At the HSE level, substitutional N on the O site (site 1 of 4) in potassium vanadium oxide K3V5O14 [P31m] (1 of 28 replaced) shows a calculated gap between filled and empty levels of 1.662 eV, a net spin moment of the cell of 1 μB and a largest spin moment on one atom of 0.627 μB.
According to LDA, Si substituting for C in Mn4AlC2As [P-6m2] (1 in 8) has a density of states within about 0.4 eV of the Fermi level of 0.596 states/eV per atom, a spin polarisation near the Fermi level of -14.63 %, a net spin moment of the cell of 25.18 μB and a largest spin moment on one atom of 2.198 μB.
At the GGA-PBEsol level, the copper zinc germanide Cu6Zn5Ge [P2/m] shows an energy of formation of -0.1 eV/atom.
According to LDA, a neutral In-on-Sr antisite defect (site 1 of 2) in Sr-Sc-In compound Sr3ScIn12 [P4/mmm] (32-site supercell, all Δμ = 0 relative to the elemental phases) (remark: doubtful: it includes the strain energy of another functional's geometry) has a defect formation energy of 1.9 eV.
According to BLYP, Ba3Hf2MnO9 [P-3m1] has a largest spin moment on one atom of 2.660 μB.
According to r²SCAN, a neutral Si-on-Ni antisite defect in hafnium nickel silicide Hf4NiSi [P4/mcc] (24-atom supercell) has a mean outward shift of the defect site's first shell of neighbours of 0.026 Å and a largest shift of a host atom of 0.072 Å.
At the MS2 level, the neutral H interstitial in beryllium oxide BeO [P6_3/m] (36-atom supercell) shows a net spin moment of the cell of 1 μB and a largest spin moment on one atom of 0.374 μB.
At the r²SCAN level, the (11-20) surface plane of Mo-Ru-Co compound MoRu4Co [P-6m2] (film thickness 6.7 Å) shows a mean distance to the nearest neighbour of 2.538 Å, a distance between the film's outermost nuclei of 5.457 Å and a shortest distance between two atoms of 2.392 Å.
At the GGA-PBEsol level, the Ag-Au-Cu-Ga compound AgAu3Cu2Ga4 [Amm2] (remark: doubtful: it relaxed to a cell whose proportions differ from the given one's by over 8%) shows a volume of 16 Å³/atom.
At the SevenNet-l3i5 (machine-learned potential) level, Sr2CaZn9 [C2/m] shows a shear modulus (Hill average) of 5.63 GPa, a Young's modulus (Hill average) of 16.22 GPa, a Poisson's ratio (Hill average) of 0.442, a longitudinal speed of sound in a polycrystal of 3.148 km/s, a transverse speed of sound in a polycrystal of 1.017 km/s and an elastic Debye temperature of 126.0 K.
At the GGA-PBEsol level, a neutral P-on-Al antisite defect (next to 1 As and 3 P) in Ga3Al3P5As [P2] (24-atom supercell) shows a calculated gap between filled and empty levels of 0.000 eV.
At the r²SCAN level, the (100) surface of Ti2Co2Cu [P4/mbm] (10.0 Å film) shows a surface energy of 2.4 J/m2.
At the optB88-vdW level, the (100) surface of CoPdP [P4/nmm] (5.3 Å film) (remark: doubtful: it includes the strain energy of another functional's geometry) shows a surface energy of 1.9 J/m2.
According to GGA-PBEsol, the (100) surface plane of cobalt palladium arsenide CoPdAs6 [C2/m] (film thickness 8.4 Å) has a work function of 4.7 eV.
According to rVV10, a sheet of MoO2Cl2 [Cc] (1 layer) has a calculated smallest direct gap of 2.165 eV.
According to HSE, the yttrium rhenium silicide YRe4Si2 [P4_2/mnm] has a density of states within about 0.4 eV of the Fermi level of 0.362 states/eV per atom.